| Formula | Case | Theory | Remark | Result |
|---|---|---|---|---|
| ligand-exchange pathway from Ta(CH3)3Cl2 + SiH2Cl2 to Ta(CH3)2Cl3 + SiH2ClCH3 in the gas phase | - | transition-state theory with Eckart tunneling on ωB97M-V//ωB97X-D3(BJ) | not checked against measurements | log10 P_rxn (per collision, T = 100 °C, high-pressure limit) -25.5; log10 P_rxn (per collision, T = 200 °C, high-pressure limit) -21.4; log10 P_rxn (per collision, T = 300 °C, high-pressure limit) -18.7; log10 P_rxn (per collision, T = 400 °C, high-pressure limit) -16.7 |
| gas-phase reaction Ge(NEt2)4 → GeH(NEt2)3 + EtN=CHMe | - | PBE0-D3(BJ) | - | imaginary frequency of the transition state (absolute value) 721 cm⁻¹; interatomic distance between carbon and hydrogen in the transition state, for the bond that breaks 1.863 Å; interatomic distance between germanium and nitrogen in the transition state, for the bond that breaks 2.059 Å; RTS(Ge-H) for bond formation 1.803 Å |
| Si(100)-(2×1), with one Cl on each dimer atom | surface Si atom (bonded to 3 Si, and to C of the adsorbate; 1.9 Å below the adsorbate-free surface's top heavy atom) beside reacted GaMe3 (split into C2H6ClGa (with Cl from the slab, with no bond to the surface) and CH3 (on Si)), coverage 0.85 per nm² | r2SCAN ΔSCF on r2SCAN+rVV10 geometries | its lab check passed, but had no case like this; other products may be lower | Si 2p3/2 core-electron binding energy (CEBE) from the adsorbate-free substrate's vacuum level on a scale anchored to one measured line 105.10 eV; Si 2p3/2 CLS relative to the substrate component 0.18 eV; initial-state component of the Si 2p3/2 binding energy shift with respect to the substrate line -0.04 eV; final-state component of the Si 2p3/2 CLS (referenced to the substrate line) 0.22 eV |
| NH2NH adsorbed on Cl-precovered Ru(0001) with 6.9 Cl atoms per nm² | 1.02 nm² surface supercell | r2SCAN+rVV10//rev-vdW-DF2 | the same calculation in rev-vdW-DF2 missed its lab check on clean surfaces | energy of formation from NH3(g) and H2(g) 0.85 eV; change in adsorption energy relative to the clean surface (positive = weaker binding) 0.80 eV |
| OH-terminated amorphous InGaZnO4 (6.9 OH nm⁻²) | surface Ga atom (bonded to 5 O; 4.4 Å below the adsorbate-free surface's top heavy atom) beside intact adsorbed MgCp2, coverage 0.86 × 10¹⁴ cm⁻² | r2SCAN ΔSCF on r2SCAN+rVV10 geometries | its lab check passed, but had no case like this; one small patch, and a learned potential made the glass; the surface is metastable, as it has a lower form; partly dissociated, with a bond stretched by over 18%; its calibration, in a metal, may not carry over; a bond of the surface opens | Ga 2p3/2 core-electron binding energy (CEBE) from the adsorbate-free substrate's vacuum level on a scale anchored to one measured line 1121.96 eV |
| gas-phase dissociative electron attachment e⁻ + Ru(CO)2(CNMe) → Ru(CO)2 + CNMe⁻ (as loosely held pieces) | CNMe: methyl isocyanide | ωB97M-V//ωB97X-D3(BJ) | not checked against measurements | 0 K thermochemical limit for the reaction 2.00 eV |
| gas-phase reaction Ag(OEt) → AgH + MeCHO | - | transition-state theory on ωB97M(2)//PBE0-D3(BJ) | not checked against measurements | decadic logarithm of k∞ in s⁻¹ at a temperature of 200 °C 0.9; decadic logarithm of k∞ in s⁻¹ at a temperature of 300 °C 3.1; decadic logarithm of k∞ in s⁻¹ at a temperature of 400 °C 4.7 |
| amorphous Al2O3 surface with F at an areal density of 7.2 atoms/nm² | Cl atom (bonded to Si, and to Al of the surface) of intact adsorbed SiH2Cl2, coverage 0.90 × 10¹⁴ cm⁻² | r2SCAN ΔSCF on r2SCAN+rVV10 geometries | not checked against measurements; one small patch, and a learned potential made the glass; the surface is metastable, as it has a lower form | ΔEB(Cl 2p3/2) relative to Si-bonded Cl in SiH2Cl2 gas 0.41 eV; initial-state contribution to the Cl 2p3/2 core-level shift relative to Cl bonded to Si in gas-phase SiH2Cl2 1.49 eV; final-state relaxation contribution to the Cl 2p3/2 chemical shift from chlorine bonded to silicon in the free SiH2Cl2 molecule -1.08 eV |
| As + Cd system (two neutral atoms in free space) | lowest-lying state found, measured from the free-atom dissociation limit | scalar-relativistic r2SCAN | not checked against measurements | interaction energy ΔE_int at 1.3 Å 45.22 eV; interaction energy ΔE_int at 1.4 Å 29.28 eV; interaction energy ΔE_int at 1.5 Å 19.02 eV; interaction energy ΔE_int at 1.6 Å 12.30 eV; interaction energy ΔE_int at 1.8 Å 4.903 eV; interaction energy ΔE_int at 2 Å 1.706 eV |
| reaction Co(acac)2(g) + SiHCl3(g) + 2 H2(g) → CoSi(s) + 2 CH3CCH(g) + C2H4(g) + 2 CO(g) + 3 HCl(g) + 2 H2O(g) | acac: acetylacetonate | ωB97M(2) with measured sublimation enthalpies and rev-vdW-DF2's formation energy of the solid | the same calculation in ωB97M-V missed its lab check | heat of reaction at 298 K (ΔH) 6.17 eV |
| α-cristobalite SiO2(101) slab with single (Q3) silanols at a coverage of 4.9 nm⁻² | N atom (in C4H11N2, which has no bond to the surface; bonded to H and 2 C; donating an H bond to O; N-C 1.32 to 1.45 Å) of reacted N,N'-dimethylacetamidine (turned into C4H11N2 (with H from the slab, with no bond to the surface)), coverage 0.61 × 10¹⁴ cm⁻² | PBEsol ΔSCF on r2SCAN+rVV10 geometries | not checked against measurements; other products may be lower | core-level N 1s binding-energy shift (relative to N bonded to H and 2 C in gaseous HMe-amd) 1.10 eV |
| bare RuAl(110) | surface Ru atom (bonded to 6 Al and 4 Ru, and to O of the adsorbate; 0.1 Å above the adsorbate-free surface's top heavy atom) beside intact adsorbed SOCl2, coverage 1.00 per nm² | r2SCAN ΔSCF on r2SCAN+rVV10 geometries | its lab check passed, but had no case like this; partly dissociated, with a bond stretched by over 18%; at best metastable, as a reacted form is lower | Ru 3d5/2 CLS relative to the substrate component 0.22 eV; initial-state component of the Ru 3d5/2 binding energy shift with respect to the substrate line 0.34 eV; final-state component of the Ru 3d5/2 CLS (referenced to the substrate line) -0.12 eV |
| gaseous Zr(NCO)3 | name: tris(isocyanato)zirconium | ωB97M-V//ωB97X-D3(BJ) | not checked against measurements | adiabatic ionization potential 7.28 eV |
| Al adatom on Al/Mo-terminated A15 Mo3Al(100) | ideal bulk truncation, energetically most favorable termination | DFT-r2SCAN | not checked against measurements; may include the magnetism of the slab's underside; uses lower magnetic states in which it wasn't relaxed; this ideal face wouldn't be stable in equilibrium | Vineyard attempt frequency (along the faster of two perpendicular surface axes) 9.1 THz; magnitude of the saddle's imaginary frequency (along the faster of two perpendicular surface axes) 2.0 THz |
| bare (111) face of copper | Hf(NO3)4 adsorbed on a full inhibitor layer of aniline (bound by aniline → C6H6N* + ½ H2; 5.4 per nm²), 1.48 nm² surface unit cell | r2SCAN+rVV10 | not checked against measurements | E_ads of the molecule (negative = bound) -0.49 eV |
| unsupported w-AlN(0001) film (P6_3mc, 6 cation layers) | OH⁻/H⁺ adsorbed on the positive/negative polar surface, 4 of each per 2×2 supercell of area 33 Å² | PBEsol on r2SCAN+rVV10 geometries | not checked against measurements; unsure, as the film's gap is nearly or fully closed in r2SCAN+rVV10; sensitive to the arrangement of H | vacuum-level shift on going from the negatively to the positively polarised face 2.09 eV |